crystal, symmetry, functional, shear modulus of elasticity [GPa], Young's modulus [GPa]
La3Bi5O8I4Br4, Cmm2, r²SCAN+rVV10, 25, 60
MgPt5Si, P4/mmm, r2SCAN, 85, 225
Zr3Ag2Zn2, I4/mmm, r2SCAN, 38, 103
Ca3SbO, Pm-3m, r2SCAN, 36, 90
AcAsS, P2_1/m, r²SCAN+rVV10, 44, 111
Cd2SiO4, Fd-3m, r2SCAN, 59, 160
Y2Bi12ScIrO24, R-3, r2SCAN, 31, 82
Cu23O12, P-3m1, r2SCAN, 6, 17
B2TeO6, P-1, r²SCAN+rVV10, 42, 100
Mn2SiB2, Cmmm, r2SCAN, 128, 309
PdHf8Ge4Te8, R3m, r2SCAN, 20, 51
YAlO3, Ia-3, r2SCAN, 89, 228
NiFe8Te8, Cmm2, r2SCAN, 19, 46
Na8Mg9Al6SiP16, P1, r2SCAN, 30, 73
LuBi2ScO8, C2/c, r2SCAN, 63, 161
KCo4Al2As2, P4/mmm, r2SCAN, 50, 114
CoNi2Cu4, R-3m, r2SCAN, 74, 197
Hf2TiC3, P-3m1, r2SCAN, 189, 453
ZrTi35N42, P1, r2SCAN, 164, 400
BiCoO3, R-3, r²SCAN+U, 26, 62
MgSi2O5, Pbcn, r2SCAN, 70, 173
LiCaAlN2, P2_1/c, r2SCAN, 97, 228
GeNb3S6, P6_3/mcm, r2SCAN, 50, 121
Rh4Pd4Zn6Te, P4mm, r2SCAN, 46, 126
CuH2S4, C2/m, r²SCAN+rVV10, 12, 31
W3TcSi8, Cmcm, r2SCAN, 186, 439
Ni2GeMoRe2O14, P-31c, r²SCAN+U+rVV10, 38, 96
WCo6Pt, Amm2, r2SCAN, 81, 216
Li3InSiSe5, Pna2_1, r²SCAN+rVV10, 15, 38
Co3GeSi5, P-3m1, r2SCAN, 70, 185
Zr3Si, P42/n, r2SCAN, 59, 151
YScAl, P6_3/mmc, r2SCAN, 46, 111